Simulation summary

Mg34SiTe36 (space group P-4m2) | r2SCAN+rVV10 | net magnetization: 0.0 μB/atom
LaNiSi (space group P2_13), (110)-oriented surface, treated as non-magnetic | r2SCAN meta-GGA | surface formation energy: 1.2 J/m^2